First-principles data

When an O atom (neighbours Ga at 1.83 Å (which has 4 O), Zn at 1.90 Å (3 O), In at 2.10 Å (5 O); 2.88 Å from the defect) at an O vacancy (charge +2; the missing O was bonded to 2 Ga and 1 Zn; nearest metals Ga at 2.5 Å, Ga at 2.9 Å, Zn at 3.0 Å, Ga at 3.6 Å and In at 3.8 Å) in low-density amorphous InGaZnO$_{4}$ (4.75 g/cm³) is calculated with HSE06 on r²SCAN geometries (remark: such values missed their lab check; a learned potential made the glass), the ¹⁷O NMR quadrupolar coupling parameter C_Q is 6.30 MHz and the asymmetry η$_{Q}$ of the quadrupole coupling tensor is 0.53.